Computed values

[r²SCAN] tetragonal HfNbSc [P4/nmm]: interband imaginary permittivity ε″ at 0.5 eV = 83, interband imaginary permittivity ε″ at 0.75 eV = 69, interband imaginary permittivity ε″ at 1 eV = 47, interband imaginary permittivity ε″ at 1.25 eV = 32, interband imaginary permittivity ε″ at 1.5 eV = 22, interband imaginary permittivity ε″ at 2 eV = 14
[r²SCAN] KRhHfS3 [P21/m]: number of electrons in occupied 3p states per K atom = 6.0, mean energy of the filled potassium 3p states measured from the Fermi level = -14.45 eV, number of electrons in occupied 4d states per Rh atom = 8.1, mean energy of the filled rhodium 4d states measured from the Fermi level = -2.82 eV, number of electrons in occupied 5d states per Hf atom = 2.7, number of electrons in occupied 3p states per S atom = 4.7
[HSE06] KY(SO4)2 [P-3]: computed minimum direct band gap = 7.61 eV, bandgap calculated with spin–orbit coupling (SOC) = 7.59 eV
[r²SCAN] monoclinic AuPdZn [Cm]: stiffness coefficient c11 = 198 GPa, stiffness coefficient c12 = 150 GPa, stiffness coefficient c13 = 112 GPa, stiffness coefficient c22 = 193 GPa, stiffness coefficient c23 = 127 GPa, stiffness coefficient c33 = 223 GPa
[r²SCAN] Sc12Co6Sb [Im-3]: formation energy per atom = -0.3 eV per atom
[r²SCAN] monoclinic InO₃RbZn [P2₁/m]: r²SCAN bandgap excluding SOC = 1.81 eV
[r²SCAN] InHf3N2 [P63/mmc] (remark: metallic, and in good metals electrons carry most of the heat): Pugh's ratio B/G = 1.57, longitudinal acoustic velocity = 5.21 km s⁻¹, vt = 3.06 km s⁻¹, vm = 3.39 km s⁻¹, Debye temperature = 409 K, amorphous limit of the lattice thermal conductivity = 1.0 W/(m K)
[r2SCAN+rVV10] tetragonal La₂Sb₂Sc [P4/mbm]: number of electrons in occupied 5d states per La atom = 2.3, mean energy of the filled lanthanum 5d states measured from the Fermi level = -2.30 eV, number of electrons in occupied 4f states per La atom = 0.2, mean energy of the filled lanthanum 4f states measured from the Fermi level = -1.88 eV, number of electrons in occupied 3d states per Sc atom = 1.6, mean energy of the filled scandium 3d states measured from the Fermi level = -1.43 eV
[r2SCAN+rVV10] monoclinic In₂Na₂SSe₃ [C2]: average electron effective mass = 0.26 m_0
[r²SCAN] Li3Ce3US8 [R-3m]: formation energy per atom = -2.0 eV per atom
[r²SCAN] orthorhombic AuGa [Pnma]: compression modulus = 101 GPa
[r²SCAN] cubic Ni₅S₈ [F4̄3m]: number of electrons in occupied 3d states per Ni atom = 8.5, mean energy of the filled nickel 3d states measured from the Fermi level = -3.02 eV, number of electrons in occupied 3p states per S atom = 4.5, mean energy of the filled sulfur 3p states measured from the Fermi level = -4.18 eV
[r²SCAN] orthorhombic Ba₂CsO₅Pu [Immm]: absolute local spin moment on Pu including SOC = 2.63 μ_B, total ms (with SOC) = 2.86 μB per formula unit
[r²SCAN] cubic Ba₃CaPd [Pm3̄m]: principal component of the electric field gradient at the barium site = -6.88 ×10²¹ V/m², EFG asymmetry parameter η at the Ba site = 0.00, Ba quadrupolar coupling magnitude = 39.2 MHz, highest Ba NQR frequency = 19.6 MHz, principal component of the electric field gradient at the calcium site = 0.00 ×10²¹ V/m², principal component of the electric field gradient at the palladium site = 0.00 ×10²¹ V/m²
[r²SCAN] LiIO3 [P63]: energy separation between the two highest valence bands = 0.00 eV
[r2SCAN+U] CuFeAtO6 [P42nm]: principal component of the electric field gradient at the copper site = -5.59 ×10²¹ V/m², EFG asymmetry parameter η at the Cu site = 0.12, Cu quadrupolar coupling magnitude = 29.7 MHz, highest Cu NQR frequency = 14.9 MHz, principal component of the electric field gradient at the iron site = 2.43 ×10²¹ V/m², EFG asymmetry parameter η at the Fe site = 0.91
[r²SCAN] LaSc2NiIr2Sn3 [Amm2]: La 5d PDOS at EF (states/eV/La atom) = 0.35, La 4f PDOS at EF (states/eV/La atom) = 0.060, Sc 3d PDOS at EF (states/eV/Sc atom) = 0.36, Ni 3d PDOS at EF (states/eV/Ni atom) = 0.27, Ir 5d PDOS at EF (states/eV/Ir atom) = 0.42, Sn 5s PDOS at EF (states/eV/Sn atom) = 0.023
[r²SCAN] alluaudite-type CdIn₂NaO₁₂P₃: first-neighbor distance r(P–O) = 1.52 Å, first-neighbor distance r(In–O) = 2.07 Å, first-neighbor distance r(Cd–O) = 2.29 Å, first-neighbor distance r(Na–O) = 2.35 Å
[r²SCAN] cubic Ir₆La₄O₁₉ [I23]: energy above the convex hull = 19 meV atom⁻¹, cohesive energy Ec = 5.78 eV per atom, density = 8.98 g/cm3, formation energy with SOC = -1.923 eV per atom, spin-orbit-corrected cohesive energy E_coh = 5.64 eV per atom
[r2SCAN+rVV10] trigonal I₂PTh₂ [P3̄m1]: first-neighbor distance r(Th–P) = 2.84 Å, first-neighbor distance r(Th–I) = 3.27 Å
[r²SCAN] ZrIrZnAl [F-43m]: DOS effective mass md* of the conduction band = 1.8 m_0, conduction band effective density of states Nc at room temperature = 6.2e+19 cm⁻³, energy offset of the second conduction band from the first = 1.12 eV, hole effective mass = 0.67 m_0, mdh* = 3.3 m_0, effective density of states in the valence band at room temperature = 1.5e+20 cm⁻³
[r²SCAN] triclinic Nd₂(C₂O₄)(HPO₃)₂·4H₂O [P1̄]: average Nd Bader charge = 2.36 e, average H Bader charge = 0.39 e, average C Bader charge = 1.76 e, average P Bader charge = 3.67 e, average O Bader charge = -1.39 e
[HSE06] orthorhombic AgBr₄NaSn [Imma]: computed Eg = 3.1 eV
[r²SCAN] tetragonal GeMgY [I4/mmm]: interband imaginary permittivity ε″ at 0.5 eV = 20, interband imaginary permittivity ε″ at 0.75 eV = 24, interband imaginary permittivity ε″ at 1 eV = 23, interband imaginary permittivity ε″ at 1.25 eV = 18, interband imaginary permittivity ε″ at 1.5 eV = 16, interband imaginary permittivity ε″ at 2 eV = 13